At the DFT (r2SCAN) level, Ni2 Si3 Zr3 in No. 63 shows an unscreened Drude plasma energy of 3.15 eV, a minimum unscreened ħω_p over polarizations of 2.53 eV, a lowest volume plasmon energy E_p of 18.29 eV, a solar absorptance at zero transmittance of 49 %, a daylight transmittance of a 10 nm film of 25 % and a hyperbolic bandwidth of 0.00 eV.

At the DFT (r2SCAN) level, Pt4 Sc1 Si2 Y1 in No. 38 shows an unscreened Drude plasma energy of 3.66 eV, a minimum unscreened ħω_p over polarizations of 2.79 eV, a lowest volume plasmon energy E_p of 17.64 eV, a solar absorptance at zero transmittance of 51 %, a daylight transmittance of a 10 nm film of 21 % and a hyperbolic bandwidth of 0.00 eV.

At the DFT (r2SCAN) level, Au1 Ba2 Ca1 O6 in No. 225 shows an unscreened Drude plasma energy of 1.29 eV, a lowest volume plasmon energy E_p of 6.17 eV, a solar absorptance at zero transmittance of 84 %, a daylight transmittance of a 10 nm film of 94 % and an interband ε_2 averaged over 800–2500 nm of 2.0.

According to DFT (r2SCAN), CeSn3 in Pm-3m has an unscreened Drude plasma energy of 6.42 eV, a lowest volume plasmon energy E_p of 13.85 eV, a −ε_1/ε_2 at 633 nm of 0.55, a solar absorptance at zero transmittance of 28 %, a daylight transmittance of a 10 nm film of 17 % and an interband ε_2 averaged over 800–2500 nm of 44.

At the DFT (r2SCAN) level, La5 Mg2 Y1 in No. 139 shows an unscreened Drude plasma energy of 3.13 eV, a minimum unscreened ħω_p over polarizations of 2.98 eV, a lowest volume plasmon energy E_p of 10.25 eV, a −ε_1/ε_2 at 633 nm of 0.57, a solar absorptance at zero transmittance of 32 % and a daylight transmittance of a 10 nm film of 23 %.

According to DFT (r2SCAN), MoMnIrGe in F-43m has an unscreened Drude plasma energy of 2.81 eV, a lowest volume plasmon energy E_p of 22.16 eV, a solar absorptance at zero transmittance of 47 %, a daylight transmittance of a 10 nm film of 13 % and an interband ε_2 averaged over 800–2500 nm of 16.

According to DFT (r2SCAN), Ir8 Sr1 Y3 in No. 160 has an unscreened Drude plasma energy of 2.90 eV, a minimum unscreened ħω_p over polarizations of 2.75 eV, a lowest volume plasmon energy E_p of 14.14 eV, a −ε_1/ε_2 at 633 nm of 0.38, a solar absorptance at zero transmittance of 33 % and a daylight transmittance of a 10 nm film of 15 %.

At the DFT (r2SCAN) level, Ga1 Hf1 Pd4 Zn2 in No. 123 shows an unscreened Drude plasma energy of 5.68 eV, a minimum unscreened ħω_p over polarizations of 4.40 eV, a lowest volume plasmon energy E_p of 13.06 eV, a solar absorptance at zero transmittance of 41 %, a daylight transmittance of a 10 nm film of 35 % and a hyperbolic bandwidth of 0.00 eV.